First-principles data

PET-OMAD-S (machine-learned potential) run on monoclinic Y6AsPSe4 (C2/m, monoclinic) finished: Voigt–Reuss–Hill shear modulus = 39.35 GPa, Young's modulus (Voigt–Reuss–Hill average) = 102.9 GPa, maximum phonon frequency at Γ (simulation cell) = 301.9 cm^-1, energy of mixing ΔE_mix (reference states: Y3PSe2 and Y3AsSe2, both in space group P-3m1) = 0.387 meV/atom, Voigt-Reuss-Hill Poisson ratio ν_VRH = 0.308, longitudinal wave speed cL in a polycrystal = 4.956 km s⁻¹
PET-OMAD-S (machine-learned potential) run on rhombohedral In4CdP4S (R3m, rhombohedral) finished: Voigt–Reuss–Hill shear modulus = 28.54 GPa, Young's modulus (Voigt–Reuss–Hill average) = 74.18 GPa, second-order elastic constant C11 = 106.9 GPa, second-order elastic constant C12 = 41.63 GPa, second-order elastic constant C13 = 35.86 GPa, second-order elastic constant C33 = 114.8 GPa
PET-MAD-S 1.6 (machine-learned potential) run on monoclinic Al4Sc3YGe4 (Cm, monoclinic) finished: Voigt–Reuss–Hill shear modulus = 54.47 GPa, Young's modulus (Voigt–Reuss–Hill average) = 136.1 GPa, maximum phonon frequency at Γ (simulation cell) = 356.4 cm^-1, energy of mixing ΔE_mix (reference states: ScAlGe and YAlGe, both in space group Cmcm) = 12.27 meV/atom, Voigt-Reuss-Hill Poisson ratio ν_VRH = 0.249, longitudinal wave speed cL in a polycrystal = 5.924 km s⁻¹
PET-OMAD-S (machine-learned potential) run on quartz (SiO2) (P3221, trigonal) finished: Voigt–Reuss–Hill shear modulus = 40.87 GPa, Young's modulus (Voigt–Reuss–Hill average) = 87.56 GPa, second-order elastic constant C11 = 79.69 GPa, second-order elastic constant C12 = 6.73 GPa, second-order elastic constant C13 = 10.69 GPa, second-order elastic constant C33 = 91.73 GPa; vs experiment: shear modulus = 45 GPa (quartz, isotropic polycrystalline average), Young's modulus = 76 GPa (quartz, single crystal, whisker, tensile along whisker axis), C11 = 86.6 GPa (α-quartz, single crystal, approximately constant field), C12 = 7.1 GPa (α-quartz, single crystal), C13 = 11.9 GPa (α quartz, single crystal), C33 = 107.2 GPa (α-quartz, 298 K, constant electric field)
PET-OMat-S (machine-learned potential) run on orthorhombic ordered Sn0.25Si0.75O2 (Immm, orthorhombic) finished: Voigt–Reuss–Hill shear modulus = 138.5 GPa, Young's modulus (Voigt–Reuss–Hill average) = 346.4 GPa, Voigt-Reuss-Hill Poisson ratio ν_VRH = 0.250, longitudinal wave speed cL in a polycrystal = 9.126 km s⁻¹, transverse wave speed cT in a polycrystalline solid = 5.267 km s⁻¹, Debye temperature from elastic constants = 831.7 K
PET-MAD-S 1.6+D3(BJ) (machine-learned potential) run on CsSrTlCl6 (P312) finished: Voigt–Reuss–Hill shear modulus = 3.58 GPa, Young's modulus (Voigt–Reuss–Hill average) = 9.84 GPa, second-order elastic constant C11 = 23.65 GPa, second-order elastic constant C12 = 16.30 GPa, second-order elastic constant C13 = 10.56 GPa, second-order elastic constant C33 = 11.65 GPa
PET-OMat-S (machine-learned potential) run on cubic GaPt6Sb (Fm-3m, cubic) finished: Voigt–Reuss–Hill shear modulus = 43.91 GPa, Young's modulus (Voigt–Reuss–Hill average) = 122.5 GPa, second-order elastic constant C11 = 238.3 GPa, second-order elastic constant C12 = 173.8 GPa, second-order elastic constant C44 = 53.97 GPa, Voigt-Reuss-Hill Poisson ratio ν_VRH = 0.395
SevenNet-l3i5 (machine-learned potential) run on tetragonal MgK2GeO4 (I-4, tetragonal) finished: Voigt–Reuss–Hill shear modulus = 24.48 GPa, Young's modulus (Voigt–Reuss–Hill average) = 63.95 GPa, second-order elastic constant C11 = 118.5 GPa, second-order elastic constant C12 = 28.33 GPa, second-order elastic constant C13 = 45.90 GPa, second-order elastic constant C33 = 52.54 GPa
PET-OMat-S (machine-learned potential) run on cubic TlKGeCl6 (F-43m, cubic) finished: Voigt–Reuss–Hill shear modulus = 4.68 GPa, Young's modulus (Voigt–Reuss–Hill average) = 12.30 GPa, second-order elastic constant C11 = 15.67 GPa, second-order elastic constant C12 = 8.69 GPa, second-order elastic constant C44 = 5.70 GPa, Voigt-Reuss-Hill Poisson ratio ν_VRH = 0.314
MACE-MPA-0 (machine-learned potential) run on rhombohedral GaTa2C (R3m, rhombohedral) finished: Voigt–Reuss–Hill shear modulus = 105.7 GPa, Young's modulus (Voigt–Reuss–Hill average) = 268.5 GPa, second-order elastic constant C11 = 336.2 GPa, second-order elastic constant C12 = 129.3 GPa, second-order elastic constant C13 = 130.3 GPa, second-order elastic constant C33 = 306.0 GPa
PET-OMat-S (machine-learned potential) run on rhombohedral FeVO3 (R3c, rhombohedral) finished: Voigt–Reuss–Hill shear modulus = 76.11 GPa, Young's modulus (Voigt–Reuss–Hill average) = 200.6 GPa, energy of mixing ΔE_mix (reference states: Fe2O3 and V2O3, both in space group R-3c) = -3.769 meV/atom, Voigt-Reuss-Hill Poisson ratio ν_VRH = 0.318, longitudinal wave speed cL in a polycrystal = 7.681 km s⁻¹, transverse wave speed cT in a polycrystalline solid = 3.968 km s⁻¹
SevenNet-0 (machine-learned potential) run on triclinic Cu3Ni3Ru3NbTa2 (P-1, triclinic) (remark: doubtful: it relaxed to a cell whose proportions differ from the given one's by over 8%) finished: Voigt–Reuss–Hill shear modulus = 27.66 GPa, Young's modulus (Voigt–Reuss–Hill average) = 79.07 GPa, maximum phonon frequency at Γ (simulation cell) = 209.8 cm^-1, energy of mixing ΔE_mix (reference states: NbRuNiCu and TaRuNiCu, both in space group Pmmm) = -1.162 meV/atom, Voigt-Reuss-Hill Poisson ratio ν_VRH = 0.429, longitudinal wave speed cL in a polycrystal = 4.460 km s⁻¹
PET-MAD-S 1.6 (machine-learned potential) run on rhombohedral Ag2RhBa (R3m, rhombohedral) finished: Voigt–Reuss–Hill shear modulus = 19.45 GPa, Young's modulus (Voigt–Reuss–Hill average) = 51.12 GPa, second-order elastic constant C11 = 111.3 GPa, second-order elastic constant C12 = 37.91 GPa, second-order elastic constant C13 = 12.90 GPa, second-order elastic constant C33 = 76.91 GPa
PET-OMat-S (machine-learned potential) run on Ca8ZnAg3 (P422) finished: Voigt–Reuss–Hill shear modulus = 12.47 GPa, Young's modulus (Voigt–Reuss–Hill average) = 32.48 GPa, maximum phonon frequency at Γ (simulation cell) = 167.2 cm^-1, Voigt-Reuss-Hill Poisson ratio ν_VRH = 0.302, longitudinal wave speed cL in a polycrystal = 3.749 km s⁻¹, transverse wave speed cT in a polycrystalline solid = 1.996 km s⁻¹
DFT (PBEsol) run on InSbS2 (P4/mmm) finished: Voigt–Reuss–Hill shear modulus = 18.20 GPa, Young's modulus (Voigt–Reuss–Hill average) = 50.08 GPa, second-order elastic constant C11 = 84.94 GPa, second-order elastic constant C12 = 62.13 GPa, second-order elastic constant C13 = 44.19 GPa, second-order elastic constant C33 = 141.3 GPa
PET-OMAD-S (machine-learned potential) run on orthorhombic ordered Sn0.1Si0.9 (Imm2, orthorhombic) finished: Voigt–Reuss–Hill shear modulus = 43.03 GPa, Young's modulus (Voigt–Reuss–Hill average) = 109.6 GPa, Voigt-Reuss-Hill Poisson ratio ν_VRH = 0.273, calculated Vickers hardness (empirical relation) = 6.497 GPa, longitudinal wave speed cL in a polycrystal = 6.886 km s⁻¹, transverse wave speed cT in a polycrystalline solid = 3.846 km s⁻¹
B3LYP run on monoclinic AgCuSiSe3 (P21, monoclinic) finished: Voigt–Reuss–Hill shear modulus = 21.42 GPa, Young's modulus (Voigt–Reuss–Hill average) = 55.98 GPa, maximum phonon frequency at Γ (simulation cell) = 427.7 cm^-1, Voigt-Reuss-Hill Poisson ratio ν_VRH = 0.307, longitudinal wave speed cL in a polycrystal = 3.931 km s⁻¹, transverse wave speed cT in a polycrystalline solid = 2.075 km s⁻¹
r²SCAN+D3(BJ) run on monoclinic ordered Si0.25Ge0.75S (Cm, monoclinic) finished: Voigt–Reuss–Hill shear modulus = 20.51 GPa, Young's modulus (Voigt–Reuss–Hill average) = 49.65 GPa, maximum phonon frequency at Γ (simulation cell) = 531.3 cm^-1, energy of mixing ΔE_mix (reference states: SiS and GeS, both in space group Cmc21) = -0.162 meV/atom, Voigt-Reuss-Hill Poisson ratio ν_VRH = 0.210
MACE-MPA-0 (machine-learned potential) run on tetragonal CdNaAgSiS4 (I-4, tetragonal) finished: Voigt–Reuss–Hill shear modulus = 13.82 GPa, Young's modulus (Voigt–Reuss–Hill average) = 37.60 GPa, second-order elastic constant C11 = 56.63 GPa, second-order elastic constant C12 = 39.77 GPa, second-order elastic constant C13 = 36.76 GPa, second-order elastic constant C33 = 64.95 GPa
PET-OMat-S (machine-learned potential) run on tetragonal Nb3Hf4 (I4/mmm, tetragonal) finished: Voigt–Reuss–Hill shear modulus = 33.24 GPa, Young's modulus (Voigt–Reuss–Hill average) = 90.96 GPa, second-order elastic constant C11 = 151.9 GPa, second-order elastic constant C12 = 106.3 GPa, second-order elastic constant C13 = 93.20 GPa, second-order elastic constant C33 = 148.7 GPa
DFT-LDA run on tetragonal Al4NAs2Sb (I-4, tetragonal) finished: Voigt–Reuss–Hill shear modulus = 46.28 GPa, Young's modulus (Voigt–Reuss–Hill average) = 117.9 GPa, second-order elastic constant C11 = 130.6 GPa, second-order elastic constant C12 = 64.73 GPa, second-order elastic constant C13 = 67.14 GPa, second-order elastic constant C33 = 121.9 GPa
PET-OMAD-S (machine-learned potential) run on cubic AgNa3Br3I (Pm-3m, cubic) finished: Voigt–Reuss–Hill shear modulus = 11.52 GPa, Young's modulus (Voigt–Reuss–Hill average) = 29.87 GPa, second-order elastic constant C11 = 48.18 GPa, second-order elastic constant C12 = 12.54 GPa, second-order elastic constant C44 = 8.54 GPa, maximum phonon frequency at Γ (simulation cell) = 206.2 cm^-1
SevenNet-0 (machine-learned potential) run on hexagonal V2Ta3N5 (P-6m2, hexagonal) finished: Voigt–Reuss–Hill shear modulus = 74.92 GPa, Young's modulus (Voigt–Reuss–Hill average) = 206.4 GPa, second-order elastic constant C11 = 437.1 GPa, second-order elastic constant C12 = 207.9 GPa, second-order elastic constant C13 = 147.9 GPa, second-order elastic constant C33 = 663.1 GPa
PET-OMat-S (machine-learned potential) run on monoclinic GaCdAgSe3 (Cm, monoclinic) finished: Voigt–Reuss–Hill shear modulus = 15.87 GPa, Young's modulus (Voigt–Reuss–Hill average) = 42.74 GPa, Voigt-Reuss-Hill Poisson ratio ν_VRH = 0.347, longitudinal wave speed cL in a polycrystal = 3.555 km s⁻¹, transverse wave speed cT in a polycrystalline solid = 1.721 km s⁻¹, Debye temperature from elastic constants = 191.4 K
MACE-MPA-0 (machine-learned potential) run on monoclinic NiMn2Pt6Fe3 (C2/m, monoclinic) (remark: not the ground state) finished: Voigt–Reuss–Hill shear modulus = 74.86 GPa, Young's modulus (Voigt–Reuss–Hill average) = 198.6 GPa, maximum phonon frequency at Γ (simulation cell) = 233.9 cm^-1, energy of mixing ΔE_mix (reference states: FePt2Ni and FePt2Mn, both in space group Cmmm) = -17.17 meV/atom, Voigt-Reuss-Hill Poisson ratio ν_VRH = 0.327, longitudinal wave speed cL in a polycrystal = 4.456 km s⁻¹
DFT (r2SCAN) run on orthorhombic Cu2MgSiS2Se2 (Fmm2, orthorhombic) finished: Voigt–Reuss–Hill shear modulus = 29.23 GPa, Young's modulus (Voigt–Reuss–Hill average) = 77.41 GPa, Voigt-Reuss-Hill Poisson ratio ν_VRH = 0.324, longitudinal wave speed cL in a polycrystal = 5.212 km s⁻¹, transverse wave speed cT in a polycrystalline solid = 2.657 km s⁻¹
PET-OMat-S (machine-learned potential) run on tetragonal Ga2NiRhBa (I-4m2, tetragonal) finished: Voigt–Reuss–Hill shear modulus = 23.89 GPa, Young's modulus (Voigt–Reuss–Hill average) = 62.23 GPa, second-order elastic constant C11 = 96.31 GPa, second-order elastic constant C12 = 37.95 GPa, second-order elastic constant C13 = 44.49 GPa, second-order elastic constant C33 = 51.45 GPa
MACE-MPA-0 (machine-learned potential) run on monoclinic Sn2CdBeSb3As (Cm, monoclinic) finished: Voigt–Reuss–Hill shear modulus = 16.79 GPa, Young's modulus (Voigt–Reuss–Hill average) = 45.11 GPa, maximum phonon frequency at Γ (simulation cell) = 474.8 cm^-1, energy of mixing ΔE_mix (reference states: BeCdSn2As4 and BeCdSn2Sb4, both in space group I-42m) = 7.570 meV/atom, Voigt-Reuss-Hill Poisson ratio ν_VRH = 0.344, longitudinal wave speed cL in a polycrystal = 3.577 km s⁻¹
DFT (PBEsol) run on triclinic InTlCa2Br5Cl (P1, triclinic) finished: Voigt–Reuss–Hill shear modulus = 7.11 GPa, Young's modulus (Voigt–Reuss–Hill average) = 19.21 GPa, Voigt-Reuss-Hill Poisson ratio ν_VRH = 0.350, longitudinal wave speed cL in a polycrystal = 2.713 km s⁻¹, transverse wave speed cT in a polycrystalline solid = 1.302 km s⁻¹
DFT (PBEsol) run on orthorhombic Cd3MgS3Te (Pmn21, orthorhombic) finished: Voigt–Reuss–Hill shear modulus = 15.81 GPa, Young's modulus (Voigt–Reuss–Hill average) = 43.20 GPa, Voigt-Reuss-Hill Poisson ratio ν_VRH = 0.366, longitudinal wave speed cL in a polycrystal = 4.027 km s⁻¹, transverse wave speed cT in a polycrystalline solid = 1.850 km s⁻¹
PET-OMat-S (machine-learned potential) run on tetragonal Ga5InSc4La2 (I4/mmm, tetragonal) finished: Voigt–Reuss–Hill shear modulus = 23.42 GPa, Young's modulus (Voigt–Reuss–Hill average) = 62.75 GPa, maximum phonon frequency at Γ (simulation cell) = 235.0 cm^-1, energy of mixing ΔE_mix (reference states: LaSc2In3 and LaSc2Ga3, both in space group P4/mmm) = 10.85 meV/atom, Voigt-Reuss-Hill Poisson ratio ν_VRH = 0.340, longitudinal wave speed cL in a polycrystal = 4.082 km s⁻¹
PET-OMat-S (machine-learned potential) run on orthorhombic SnAlAu2Sr (Imm2, orthorhombic) finished: Voigt–Reuss–Hill shear modulus = 19.90 GPa, Young's modulus (Voigt–Reuss–Hill average) = 53.63 GPa, Voigt-Reuss-Hill Poisson ratio ν_VRH = 0.348, longitudinal wave speed cL in a polycrystal = 3.123 km s⁻¹, transverse wave speed cT in a polycrystalline solid = 1.509 km s⁻¹, Debye temperature from elastic constants = 175.4 K